La3BiSe2 (P-3m1), (10-10) surface, 7.6 Å film by GGA-PBEsol → γ_surf 1.07 J/m^2
In4SnO8 (C2/m), neutral In vacancy (4-fold site), 26-atom cell, from the pure elements by SevenNet-l3i5 (machine-learned potential) → ΔE_f 8.20 eV
CaCuAs (I41md) by r2SCAN meta-GGA → unit-cell edge length a 4.110 angstrom, c 14.30 angstrom
WMoS3Se (Pm), sheet, 1 layer by r2SCAN+rVV10 (remark: doubtful) → ionization energy 6.06 eV
TiOCl (Pmmn), 2D form, 2 layers by rev-vdW-DF2 → work function Φ 5.39 eV
Zr4InN3 (P63/mmc), neutral interstitial indium (In_i), 48-atom cell, from the pure elements by r2SCAN+SOC → ΔE_f 4.14 eV
Ca2CdO3 (P-3m1) by HSE06 hybrid DFT → computed widest gap in the density of states around E_F 3.860 eV, computed gap between the highest occupied and lowest unoccupied levels 3.860 eV
Si2GeC3 (Cm) by PET-OMat-S (machine-learned potential) → cell volume per atom 11.0 Å³/atom
MgAuCuO4 (Imma), sodium-for-magnesium substitution (Na_Mg), 1 in 4 by r2SCAN+D3(BJ)-ATM+SOC (remark: doubtful: it includes the strain energy of another functional's geometry) → substitution energy 3.39 eV
ordered W0.75Mo0.25Se0.25Te1.75 (P3m1) by r2SCAN+rVV10 → unit-cell edge length a 3.507 angstrom, c 28.16 angstrom
zinc-blende ZnS (F-43m), Re substituting for Zn, 1 in 16 by vdW-DF → computed widest gap in the density of states around E_F 1.581 eV, computed gap between the highest occupied and lowest unoccupied levels 0.000 eV; vs measured: undoped ZnS (sphalerite, F-43m): band gap = 3.6 eV (at Γ)
A15 V3Pd, molybdenum-for-vanadium substitution (Mo_V), 4.17% Mo by r2SCAN+D3(BJ) → average DOS within approximately ±0.4 eV of the Fermi level 1.243 states/eV per atom
Ta3Ag2, (110) slab, about 7 Å thick, with Au for the outermost Ag by HSE12s → computed band gap 0.00 eV
Y5Ir3 (P63/mcm), lutetium-for-yttrium substitution (Lu_Y) (14-fold site), 1 in 20 by MACE-MPA-0 (machine-learned potential) → substitution energy -0.28 eV
HfZr4TiN6 (Pm), neutral nitrogen monovacancy (V_N) (next to 2 Hf, 1 Ti and 3 Zr), 24-atom cell, from the pure elements by PET-MAD-S 1.6 (machine-learned potential) → ΔE_f 3.13 eV
ordered In0.2Ga0.2Al0.6Sb (Imm2), (010) facet, 8.8 Å film by mBEEF (remark: doubtful: it includes the strain energy of another functional's geometry) → γ_surf 0.58 J/m^2
Zr4PtGa (P4/mcc) by GGA-PBEsol (remark: without LO-TO splitting) → highest optical phonon frequency at Γ 233 cm-1
Ge10Si5C (Pm), indium-for-germanium substitution (In_Ge) (site 3 of 10), 1 in 20 by DFT-LDA (remark: doubtful: it includes the strain energy of another functional's geometry) → substitution energy 0.74 eV
La3RuSn, (010) film, about 7 Å thick (on the ordered crystal's own axes) by PBEsol+SOC → computed band gap 0.00 eV
half-Heusler TiNiGe (F-43m) by MACE-MPA-0 (machine-learned potential) → VRH shear modulus G 66.22 GPa, VRH Young's modulus 171.4 GPa, C11 211.5 GPa, C12 102.6 GPa, C44 75.49 GPa, ν_VRH 0.294
ordered Cs0.2Rb0.8F (C2/m) by HSE06 hybrid DFT → ΔE_f -2.72 eV atom⁻¹
In5GaP5As (P3m1) by r2SCAN meta-GGA → unit-cell edge length a 4.148 angstrom, c 20.36 angstrom
ZrSeTe (P63mc), 2D form, 1 layer by optB86b-vdW → work function Φ 5.00 eV
HfIr5Al4 (P4/mmm) by GGA-PBEsol → wavenumber of the lowest-lying optical phonon at the Brillouin zone centre (negative if imaginary) 55.45 cm-1
In5NAs3Sb (R3m) by HSE06 hybrid DFT (remark: doubtful: it includes the strain energy of another functional's geometry) → ΔE_f -0.07 eV atom⁻¹
ScCu2AlGa2 (Cccm) by r2SCAN meta-GGA → cell volume per atom 15.3 Å³/atom
YCu2Bi2Te2O4 (I4/mmm), neutral copper on the tellurium site (Cu_Te), 33-atom cell, from the pure elements by rVV10 → ΔE_f 2.02 eV
TiP2S6 (R3) by r2SCANh → computed widest gap in the density of states around E_F 2.099 eV, computed gap between the highest occupied and lowest unoccupied levels 2.099 eV
L12 TaCo3 (Pm-3m) by GGA-PBEsol → average DOS within approximately ±0.4 eV of the Fermi level 1.101 states/eV per atom
IrCoGe2 (Fm-3m), (110) facet, 8.5 Å film by GGA-PBEsol → computed band gap 0.00 eV
ordered ScIn0.5Ga2Al0.5As4 (Pm) by GGA-PBEsol → directionally averaged hole effective mass (harmonic mean) 0.205 m0, ΔH_mix relative to In3Ga4AlAs8 (Pm) and Sc3Ga4AlAs8 (Pm) 6.951 meV atom⁻¹
NaSr2LaS4 (P2/m), neutral Sr vacancy (site 2 of 2), 32-atom cell by HLE16 → computed widest gap in the density of states around E_F 0.668 eV, computed gap between the highest occupied and lowest unoccupied levels 0.125 eV